hybrid DFT (HSE06) gives Mo4GaGeC2 [P-6m2] (remark: doubtful: it includes the strain energy of another functional's geometry) an E$_f$ of -0.11 eV per atom. RPA@r²SCAN gives K$_2$Rb$_2$SeTe [No. 160] an E$_f$ of -1.23 eV per atom.